Within PBEsol, the band of the twist of NH2 bonded to two Mo (one mode per cell) at the reacting site before the step NH2* → NH* + H* (earlier: NH2 is adsorbed alone) on Mo(110) with no preadsorbed species (cell covering 1.1 square nanometres) (remark: such values missed their lab check in r2SCAN+rVV10) is found to have a harmonic vibrational wavenumber ν̃ of 622 1/cm.